LDA run on GaSi2VO8 (space group I-4m2) finished: average volume per atom = 9.2 Å³ per atom
PBEsol run on FH2In (space group P4/mmm) finished: average volume per atom = 15.1 Å³ per atom